DFT results

Task: estimate the RPBE//r2SCAN+rVV10 result for the reaction O-H* + O-B(OEt)2* → (O)2B(OEt)* + EtOH (later ligand exchange; following O-H* + B(OEt)3 → O-B(OEt)2* + EtOH; the grafted B is bonded to one O of the surface) on OH-terminated amorphous SiO2 (4.1 OH nm⁻²) (1.45 nm² surface cell) (remark: r2SCAN+rVV10 missed its lab check on barriers; one patch of a glass that a learned potential made).
Answer: activation energy 0.96 eV, reverse energy barrier from the product state before desorption 0.29 eV and overall energy barrier including desorption (largest rise from any state to a subsequent one) 0.96 eV